First-principles data

With MACE-MPA-0 (machine-learned potential), we obtain for GaAlN2 in Cm a heat of formation of -1.0 eV/atom.

Calculations on orthorhombic FeNi2Pt in Pmmm, orthorhombic with GGA-PBE (remark: doubtful: it includes the strain energy of another functional's geometry) yield a heat of formation of -0.1 eV/atom.

Calculations on rhombohedral TaCr3Si4 in R3, rhombohedral with MACE-MPA-0 (machine-learned potential) yield a heat of formation of -0.3 eV/atom.

With PET-OMAD-S (machine-learned potential), we obtain for tetragonal In5AsSb4 in P4/mmm, tetragonal a heat of formation of 0.1 eV/atom.

Calculations on tetragonal MnPdNi6 in P4/mmm, tetragonal with PET-OMat-S (machine-learned potential) yield a heat of formation of 0.0 eV/atom.

Calculations on tetragonal Hf2NbTiO8 in I-42m, tetragonal with GGA-PBEsol yield a heat of formation of -3.2 eV/atom.

Calculations on trigonal HfWN2 in P3m1, trigonal with PET-OMat-S (machine-learned potential) yield a heat of formation of -0.6 eV/atom.

Calculations on rhombohedral Au2Cl3 in R-3c, rhombohedral with GGA-PBEsol yield a heat of formation of -0.1 eV/atom.

With MACE-MPA-0+D3(BJ) (machine-learned potential), we obtain for orthorhombic B3N2P in Amm2, orthorhombic a heat of formation of -0.4 eV/atom.

With SevenNet-0 (machine-learned potential), we obtain for orthorhombic Pb3HfNb2O9 in Cmmm, orthorhombic a heat of formation of -2.1 eV/atom.

Calculations on orthorhombic Au2Cu2In3Sn in Pmm2, orthorhombic with PET-OMat-S (machine-learned potential) yield a heat of formation of -0.1 eV/atom.

Calculations on TiMoCSn in Pmm2 with MACE-MPA-0 (machine-learned potential) yield a heat of formation of 0.7 eV/atom.

With r²SCAN, we obtain for cubic PtCoSi in F-43m, cubic a heat of formation of -0.5 eV/atom.

With DFT-LDA, we obtain for α-gallium(III) phosphate a heat of formation of -2.5 eV/atom. As measured, it has a formation enthalpy of -1413 kJ/mol (trigonal).

With DFT-LDA, we obtain for rhombohedral RuCo2NiSi8 in R3m, rhombohedral (remark: doubtful: it includes the strain energy of another functional's geometry) a heat of formation of -0.5 eV/atom.

Calculations on rhombohedral KRbCu2O3 in R-3m, rhombohedral with r²SCAN yield a heat of formation of -0.8 eV/atom.

Calculations on monoclinic PbSbS2Br in C2/m, monoclinic with GGA-PBE (remark: doubtful: it includes the strain energy of another functional's geometry) yield a heat of formation of -0.5 eV/atom.

With PBE+D3(BJ), we obtain for monoclinic Cd3Ga2SnO8 in Cm, monoclinic (remark: doubtful: it includes the strain energy of another functional's geometry) a heat of formation of -1.4 eV/atom.

With DFT-LDA, we obtain for rhombohedral MgCr4Te8 in R-3m, rhombohedral (remark: doubtful: it includes the strain energy of another functional's geometry) a heat of formation of -0.1 eV/atom.

Calculations on ZrSi5Ge6 in Cm with r²SCAN yield a heat of formation of 0.1 eV/atom.

With DFT-LDA, we obtain for AlB2-type yttrium diboride a heat of formation of -0.6 eV/atom.

With GGA-PBE, we obtain for tetragonal SrAl2NbO6 in I-42m, tetragonal (remark: doubtful: it includes the strain energy of another functional's geometry) a heat of formation of -2.6 eV/atom.

With r²SCAN, we obtain for GaIn4As5 in Cm a heat of formation of -0.4 eV/atom.

Calculations on orthorhombic Ti4CN3 in Cmmm, orthorhombic with PET-MAD-S 1.6 (machine-learned potential) yield a heat of formation of -1.8 eV/atom.